Calculated properties

SrCoRuP2 (#119) by DFT-r2SCAN -> resistivity–mean free path product along the worst axis 50.7 ×10⁻¹⁶ Ω m²
Ti2MnNiRh2Al2 (P-4m2) by DFT-r2SCAN -> real part ε1 of the complex permittivity for 633 nm light 15, ε″(633 nm) 24